Simulation summary

a-InGaZnO4 containing one V_O (168-atom supercell, sample 1) was studied in DD-PBE0 (remark: a learned potential made the glass; not checked against measurements), where its transition level below conduction band (+2/0, between each charge's most stable site) equals 0.27 eV.